{"compound": "Mn3 Pt1", "space_group": "P6₃/mmc", "system": "(0001) surface plane, 8.0 Å film", "method": "PET-OMat-S (machine-learned potential)", "specific surface energy [J m-2]": 2.2}
{"compound": "Ba1 C1 O3", "space_group": "R3m", "system": "(112̄0) surface plane, 5.4 Å film", "method": "PET-MAD-S 1.6 (machine-learned potential)", "specific surface energy [J m-2]": 0.6}
{"compound": "FeSi-type RuGe", "system": "(001) surface plane, 4.9 Å film", "method": "SevenNet-0 (machine-learned potential)", "specific surface energy [J m-2]": 1.0}
{"compound": "MnGe", "space_group": "P213", "system": "(001) surface, 4.7 Å film", "method": "LDA", "remark": "doubtful: it includes the strain energy of another functional's geometry", "specific surface energy [J m-2]": 1.8}
{"compound": "C1 Si3", "space_group": "P3m1", "system": "(112̄0) surface plane, 8.4 Å film", "method": "PET-OMAD-S (machine-learned potential)", "specific surface energy [J m-2]": 0.8}
{"compound": "C2 Nb1 Ta1", "space_group": "P6̄m2", "system": "(112̄0) surface plane, 7.3 Å film", "method": "MACE-MPA-0 (machine-learned potential)", "specific surface energy [J m-2]": 2.3}
{"compound": "Cu1 Pt1", "space_group": "P4mm", "system": "(110) surface plane, 7.7 Å film", "method": "LDA", "specific surface energy [J m-2]": 2.3}
{"compound": "Bi2 S3 Sb2 Te3", "space_group": "Cm", "system": "(010) surface plane, 6.2 Å film", "method": "PET-OMAD-S (machine-learned potential)", "remark": "doubtful: the cell's symmetry or starting geometry may have kept it from a lower structure", "specific surface energy [J m-2]": 0.4}
{"compound": "Nb1 Sb2 Ta1", "space_group": "Imm2", "system": "(010) surface plane, 11.1 Å film", "method": "PBEsol", "specific surface energy [J m-2]": 1.9}
{"compound": "Pb5 Se4 Te1", "space_group": "C2/m", "system": "(100) surface plane, 6.3 Å film", "method": "PBE", "remark": "doubtful: it includes the strain energy of another functional's geometry", "specific surface energy [J m-2]": 0.4}
{"compound": "C1 Si7", "space_group": "Cm", "system": "(010) surface plane, 9.1 Å film", "method": "Tersoff (force field)", "specific surface energy [J m-2]": 1.1}
{"compound": "zinc blende BP", "space_group": "F4̄3m", "system": "(110) surface plane, 20.9 Å film", "method": "PBEsol", "remark": "doubtful: it includes the strain energy of another functional's geometry", "specific surface energy [J m-2]": 2.2}
{"compound": "Ag2 Se1", "space_group": "Cmcm", "system": "(100) surface plane, 6.8 Å film", "method": "LAK", "remark": "doubtful: it includes the strain energy of another functional's geometry", "specific surface energy [J m-2]": 0.4}
{"compound": "TiVO4", "space_group": "Cmmm", "system": "(100) surface, 12.9 Å film", "method": "PBEsol", "specific surface energy [J m-2]": 0.4}
{"compound": "YSeH", "space_group": "P-6m2", "system": "(11-20) surface, 3.8 Å film", "method": "PW91", "specific surface energy [J m-2]": 0.8}
{"compound": "Zn5S2Se2Te", "space_group": "Imm2", "system": "(100) surface, 8.0 Å film", "method": "PBE", "remark": "doubtful: it includes the strain energy of another functional's geometry", "specific surface energy [J m-2]": 0.4}
{"compound": "Nb1 Ta1 Te8", "space_group": "P422", "system": "(100) surface plane, 13.0 Å film", "method": "RPBE", "remark": "doubtful: it includes the strain energy of another functional's geometry", "specific surface energy [J m-2]": -0.1}
{"compound": "Mn1 Ni4", "space_group": "I4/mmm", "system": "(110) surface plane, 3.4 Å film", "method": "PET-OMat-S (machine-learned potential)", "specific surface energy [J m-2]": 2.2}
{"compound": "tetragonal WSi₂", "space_group": "I4/mmm", "system": "(001) surface plane, 15.7 Å film", "method": "PW91", "remark": "doubtful: it includes the strain energy of another functional's geometry", "specific surface energy [J m-2]": 2.4}
{"compound": "Mo1 Na1 O2", "space_group": "R3̄m", "system": "(112̄0) surface plane, 5.7 Å film", "method": "PBE", "remark": "doubtful: it includes the strain energy of another functional's geometry", "specific surface energy [J m-2]": 0.7}
{"compound": "As2 Ga5 P3", "space_group": "I4̄m2", "system": "(100) surface plane, 5.9 Å film", "method": "PBE+D4", "remark": "doubtful: it includes the strain energy of another functional's geometry", "specific surface energy [J m-2]": 1.0}
{"compound": "Cl2 K1 Tl1", "space_group": "P3̄m1", "system": "(101̄0) surface plane, 11.2 Å film", "method": "PET-OMAD-S (machine-learned potential)", "specific surface energy [J m-2]": 0.1}
{"compound": "ScTaGa2Si2", "space_group": "C2", "system": "(100) surface, 4.5 Å film", "method": "PET-OMAD-S (machine-learned potential)", "specific surface energy [J m-2]": 1.3}
{"compound": "Cd1 Cs1 La1 N2", "space_group": "Cmc2₁", "system": "(100) surface plane, 5.6 Å film", "method": "PBEsol", "specific surface energy [J m-2]": 0.8}
{"compound": "P1 Ru2 Sb1", "space_group": "Pmn2₁", "system": "(100) surface plane, 9.4 Å film", "method": "PBEsol", "remark": "doubtful: it includes the strain energy of another functional's geometry", "specific surface energy [J m-2]": 1.4}
{"compound": "S1 Se1 Sn2", "space_group": "R3̄m", "system": "(112̄0) surface plane, 8.4 Å film", "method": "PBE", "specific surface energy [J m-2]": 0.1}
{"compound": "ZB InP", "system": "(110) surface plane, 4.2 Å film", "method": "PET-MAD-S 1.6+D3(BJ) (machine-learned potential)", "specific surface energy [J m-2]": 0.7, "measured": "surface energy = 0.86 J/m² ((110) face, fracture surface energy)"}
{"compound": "B11 TiAg", "system": "(100) surface plane, 10.1 Å film", "method": "PBEsol", "specific surface energy [J m-2]": 1.8}
{"compound": "hcp Ag", "space_group": "P63/mmc", "system": "(0001) surface, 4.7 Å film", "method": "PBEsol", "specific surface energy [J m-2]": 1.0, "measured": "Ag (Fm-3m): mean surface energy = 1.14 J/m² (crystal-vapour)"}
{"compound": "Cl2 Fe1", "space_group": "P4₂/mnm", "system": "(100) surface plane, 8.9 Å film", "method": "LDA", "remark": "not the ground state", "specific surface energy [J m-2]": 0.3}
{"compound": "Cd2 S1 Se1", "space_group": "R3̄m", "system": "(112̄0) surface plane, 7.9 Å film", "method": "PBE", "specific surface energy [J m-2]": 0.4}
{"compound": "Nb1 W1", "space_group": "Cmmm", "system": "(100) surface plane, 8.0 Å film", "method": "PBE", "remark": "doubtful: it includes the strain energy of another functional's geometry", "specific surface energy [J m-2]": 3.2}